Calculated properties

At the r2SCAN+rVV10 level, one Mo atom on free-standing pristine monolayer 1T-TiS2 (at the transition state for passing through) shows a perpendicular distance from the mid-plane of the sheet of 0.33 Å, a Bader effective charge of Mo, positive for electron loss of 1.08 e, a Hirshfeld magnetic moment of Mo of 0.76 μB, a net spin moment of 0.02 μB, a shortest molybdenum–sulfur distance of 2.28 Å and a shortest molybdenum–titanium distance of 2.60 Å. According to r2SCAN+rVV10, one Au atom on a free-standing graphene membrane with a F-terminated nanopore made by removing one six-membered ring, with 6 rim atoms bearing one F each (at its landing site) (remark: this method missed its lab check) has a perpendicular distance from the mid-plane of the sheet of 2.18 Å. According to r2SCAN+rVV10, single V adatom on a free-standing pristine 1H-MoSe2 monolayer (at the site of strongest binding) has a perpendicular distance from the mid-plane of the sheet of 0.00 Å, a Bader effective charge of V, positive for electron loss of 1.08 e, a Hirshfeld magnetic moment of V of 0.07 μB, a net spin moment of 1 μB, a shortest vanadium–molybdenum distance of 2.34 Å and a shortest vanadium–selenium distance of 2.48 Å. At the r2SCAN+rVV10 level, one Zr atom on free-standing monolayer 1H-MoSe2 with two Se vacancies, one in each face and as close as they can be (at the transition state for passing through) shows a perpendicular distance from the mid-plane of the sheet of 0.85 Å, a Bader effective charge of Zr, positive for electron loss of 1.30 e, a Hirshfeld magnetic moment of Zr of 0.00 μB, a net spin moment of 0 μB, a shortest zirconium–molybdenum distance of 2.58 Å and a shortest zirconium–selenium distance of 2.71 Å.